| crystal | symmetry | system | functional | remark | result |
|---|---|---|---|---|---|
| MgNiSi | P4/nmm | - | LDA | - | density of states within about 0.4 eV of the Fermi level 0.522 states/eV per atom |
| PuPt2 | Fd-3m | Pt-site Au (AuPt), 1 in 16 | mBEEF | - | density of states within about 0.4 eV of the Fermi level 2.167 states/eV per atom; spin polarisation near the Fermi level 79.84 %; net spin moment of the cell 42.92 μB; largest spin moment on one atom 5.423 μB |
| L12-ordered Au3Cu | - | Cu-site Ga (GaCu), 12.5% Ga | HISS | - | density of states within about 0.4 eV of the Fermi level 0.238 states/eV per atom |
| TaSn3S7Se | P3m1 | - | rev-vdW-DF2 | - | density of states within about 0.4 eV of the Fermi level 0.207 states/eV per atom |
| MgAg6Bi | P-6m2 | Mg-site In (InMg), 1 in 6 | BEEF-vdW | - | density of states within about 0.4 eV of the Fermi level 0.323 states/eV per atom |
| ZrMo2SiC4 | P3m1 | Ta substituting for Zr, 1 in 4 | HISS | - | density of states within about 0.4 eV of the Fermi level 0.176 states/eV per atom |
| Ba3OsRu2Rh3P6 | F222 | - | HSEsol | - | density of states within about 0.4 eV of the Fermi level 0.290 states/eV per atom; energy of mixing from BaRuRhP2 and BaOsRhP2 in the I-4m2 structure -1.876 meV/atom |
| Ti2ZrMoC4 | R3m | neutral C monovacancy (VC) (next to 3 Mo and 3 Ti), 32-atom cell | PBEsol | doubtful: the average over energy may be far from the value at the Fermi level itself, and can even change the other way | density of states within about 0.4 eV of the Fermi level 0.288 states/eV per atom |
| Mo6IrCu | Pm-3 | neutral Mo-on-Ir antisite, 32-atom cell | HSE06 | - | density of states within about 0.4 eV of the Fermi level 0.752 states/eV per atom |
| BaPtGaSn2 | I4mm | - | r2SCAN | - | density of states within about 0.4 eV of the Fermi level 0.345 states/eV per atom |
| Mg5Zn4Al4 | P-1 | neutral Al-on-Zn antisite (AlZn), 26-atom cell | LDA | - | density of states within about 0.4 eV of the Fermi level 0.405 states/eV per atom |
| Li2RhGa | F-43m | - | LDA | - | density of states within about 0.4 eV of the Fermi level 0.302 states/eV per atom |
| CaCu2Zn2 | I4/mmm | neutral Zn monovacancy (VZn), 25-atom cell | r2SCAN | - | density of states within about 0.4 eV of the Fermi level 0.428 states/eV per atom |
| AuNi5Se8 | I-4m2 | - | HSE06 | - | density of states within about 0.4 eV of the Fermi level 0.436 states/eV per atom |
| HfZr6C2N5 | Imm2 | N-site P (PN) (site 4 of 5), 1 in 10 | PBEsol | - | density of states within about 0.4 eV of the Fermi level 0.283 states/eV per atom |
| ZrIrSn | P-62c | Sn-site In (InSn), 1 in 12 | HISS | - | density of states within about 0.4 eV of the Fermi level 0.236 states/eV per atom |
| Ca3Pd2As4 | C2/m | neutral As vacancy (next to 2 As and 1 Pd), 36-atom cell | mTASK | - | density of states within about 0.4 eV of the Fermi level 0.278 states/eV per atom |
| ZrCuAl2 | C2/m | Zr-site Ta (TaZr) (16-fold site), 1 in 9 | r²SCAN+SOC | - | density of states within about 0.4 eV of the Fermi level 0.276 states/eV per atom |
| ordered Ta0.375Nb0.625N | P-6m2 | Ta-site Mo (MoTa) (site 1 of 2), 16.7% Mo | BEEF-vdW | - | density of states within about 0.4 eV of the Fermi level 0.235 states/eV per atom |
| Sr2AgCu3As4 | C222 | Li substituting for Cu (4-fold site), 1 in 9 | TASK | - | density of states within about 0.4 eV of the Fermi level 0.317 states/eV per atom |
| Ca2RhNiGe2 | P-4m2 | - | PBEsol | - | density of states within about 0.4 eV of the Fermi level 0.739 states/eV per atom |
| Mo5Cr4 | I4/mmm | Mo-site W (WMo) (14-fold site), 10% W | r²SCAN+rVV10 | - | density of states within about 0.4 eV of the Fermi level 0.677 states/eV per atom |
| IrNi7GeSi7 | Pm | Ni-site Au (AuNi) (site 7 of 7), 1 in 14 | r²SCAN+rVV10 | - | density of states within about 0.4 eV of the Fermi level 0.265 states/eV per atom |
| Ca2Zn3Ga4Al | P-4m2 | neutral Zn interstitial (Zn_i), 30-atom cell | HSE06 | - | density of states within about 0.4 eV of the Fermi level 0.191 states/eV per atom |
| skutterudite BaPt4Ge12 | - | - | optB88-vdW | - | density of states within about 0.4 eV of the Fermi level 0.498 states/eV per atom |
| Nb4W3C3N4 | P3m1 | W-site Zr (ZrW) (site 3 of 3), 16.7% Zr | WC | - | density of states within about 0.4 eV of the Fermi level 0.263 states/eV per atom |
| La3Ga6SiGe5 | R3 | - | BEEF-vdW | - | density of states within about 0.4 eV of the Fermi level 0.361 states/eV per atom |
| La2Ni4GeSb3 | P-4m2 | Si substituting for Sb (4-fold site), 1 in 12 | r2SCAN | - | density of states within about 0.4 eV of the Fermi level 0.513 states/eV per atom |
| VCrB2 | Amm2 | vanadium-site W (W_V), 1 in 7 | PBEsol | - | density of states within about 0.4 eV of the Fermi level 0.544 states/eV per atom |
| Ta2Nb5 | I4/mmm | neutral Ta monovacancy (VTa), 35-atom cell | PBEsol | - | density of states within about 0.4 eV of the Fermi level 1.333 states/eV per atom |
| Sr2WAgO6 | C2/m | La substituting for Sr, 1 in 6 | r²SCAN+D3(BJ)-ATM | - | density of states within about 0.4 eV of the Fermi level 0.205 states/eV per atom |
| SnPtSe4 | P-3m1 | Bi substituting for Se (site 4 of 4), 1 in 24 | r²SCAN+D3(BJ) | - | density of states within about 0.4 eV of the Fermi level 0.186 states/eV per atom |